{"compound": "W adatom defect in free-standing monolayer MoS₂ (2H phase)", "method": "DFT-HSE06", "thermodynamically stable charge state with the Fermi level at mid-gap [e]": 0.00, "most positive stable charge state [e]": 1, "stable charge state, min. [e]": -1}
{"compound": "S-substitutional Al in freestanding ML 2H-WS₂", "method": "DFT-HSE06", "thermodynamically stable charge state with the Fermi level at mid-gap [e]": 0.00, "most positive stable charge state [e]": 1, "stable charge state, min. [e]": -1}